Simulation summary

monoclinic hafnium oxide, Nb dopant on a Hf site, charge -1, spin 1, about C1 symmetry, nucleus: O with 2 Hf at 1.99 to 2.07 Å and 1 Nb at 2.13 Å, 2.13 Å from the atom with the most spin; r²SCAN on HSE06 geometries; ¹⁷O quadrupolar coupling constant C_Q -1.31 MHz; net spin within the atom's Voronoi cell 0.074 electrons
quartz (silica) [P3221, no. 154], Ag dopant on a Si site, charge -2, spin 1/2, about C2 symmetry, nucleus: O with 1 Si at 1.56 Å and 1 Ag at 1.99 Å, 1.99 Å from the atom with the most spin, mean of 2 alike; DD-PBE0 on HSE06 geometries (remark: the sign means little, as η is near 1); ¹⁷O quadrupolar coupling constant C_Q -3.43 MHz